Formula, Symmetry, Case, Method, Result
La2ScTaO7, Cmmm, -, SevenNet-0+D3(BJ) (machine-learned potential), cell volume per atom 14.2 Å³ per atom
Hf3ZrSe8, -, "atomically thin sheet, +3% uniaxial strain along the shortest lattice vector", DFT-PBE, ionisation energy 5.60 eV
monoclinic AgCu5Sn2, "Pm, no. 6", +1.6% strain applied along the [001] axis, DFT (LDA), cell volume per atom 14.2 Å³ per atom
orthorhombic SiSe2, "Ibam, no. 72", +1.5% biaxial (100) strain at constant perpendicular cell length, DFT (LDA), strain energy per atom 2.441 meV per atom; ⟨σ_∥⟩ (tension positive) 0.961 GPa
tetragonal Hf3Ge2, "P4/mbm, no. 127", +3.6% strain applied along the [110] axis, TPSS, DOS near E_F (about ±0.2 eV) 0.685 states/eV per atom
trigonal SrAl2Si2, "P-3m1, no. 164", (0001)-plane biaxial strain: -3%, PET-MAD-S 1.6 (machine-learned potential), strain energy per atom 18.29 meV per atom; ⟨σ_∥⟩ (tension positive) -4.332 GPa
tetragonal Cu6TaNbS8, "P-42m, no. 111", -, DFT-PBEsol, harmonic average of the effective mass of holes over crystal directions 0.757 m0
Hf2Ti2S4TeSe3, -, "sheet, +1.5% uniaxial strain along a shortest lattice vector", PET-OMAD-S (machine-learned potential), "strain energy per atom 1.490 meV per atom; in-plane uniaxial stress (+ tensile, − compressive) 0.875 N/m"
Suzuki-type Na6CdCl8, -, -, r²SCAN+D3(BJ), ΔH_f -2.02 eV per atom
Y2TiAlO6, P4/mmm, -, SevenNet-l3i5 (machine-learned potential), shear modulus (VRH average) 76.04 GPa; E_VRH 202.9 GPa; elastic modulus C11 310.8 GPa; elastic modulus C12 174.0 GPa; elastic modulus C13 122.7 GPa; elastic modulus C33 373.9 GPa
tetragonal ScPS4, "I-4, no. 82", -, optB88-vdW, calculated minimum direct band gap 1.599 eV
hexagonal MoSeTe, "P-6m2, no. 187", (0001)-plane biaxial strain: +1.2%, HSE03, calculated minimum direct band gap 0.656 eV